{"formula": "a-InGaZnO (In:Ga:Zn = 2:3:1)", "case": "O atom (bonded to 2 Ga and 1 Zn; 3.09 Å from the defect) at an O vacancy (charge +2; the missing O was bonded to 1 In and 2 Ga; nearest metals Ga at 2.0 Å, In at 2.0 Å, Ga at 3.0 Å, Ga at 3.1 Å and Ga at 3.5 Å)", "xc": "HSE06 on r2SCAN geometries", "remark": "such values missed their lab check; a learned potential made the glass", "quadrupole coupling C_Q of ¹⁷O [MHz]": 5.59}
{"formula": "amorphous In-Ga oxide (In:Ga = 2:1)", "case": "O atom (bonded to 2 In and 1 Ga at 1.86 to 2.11 Å), defect-free, quenched sample 8", "xc": "LAK on r2SCAN geometries", "remark": "such values missed their lab check; a learned potential made the glass", "quadrupole coupling C_Q of ¹⁷O [MHz]": 3.27}
{"formula": "amorphous oxide of In and Ga in the atomic ratio 1:2", "case": "O atom (bonded to 1 In and 2 Ga at 1.82 to 2.19 Å), defect-free quenched configuration #4", "xc": "LAK on r2SCAN geometries", "remark": "such values missed their lab check; a learned potential made the glass", "quadrupole coupling C_Q of ¹⁷O [MHz]": 5.75}
{"formula": "amorphous oxide of In and Zn in the atomic ratio 2:1", "case": "O atom (bonded to 4 In; 2.94 Å from the defect) at an O vacancy holding two H (charge 0; as two H on metals; the missing O was bonded to 1 In and 2 Zn; nearest metals Zn at 2.0 Å, In at 2.1 Å, Zn at 2.3 Å, In at 3.4 Å and In at 3.4 Å)", "xc": "HSE06 on r2SCAN geometries", "remark": "such values missed their lab check; a learned potential made the glass", "quadrupole coupling C_Q of ¹⁷O [MHz]": 2.36}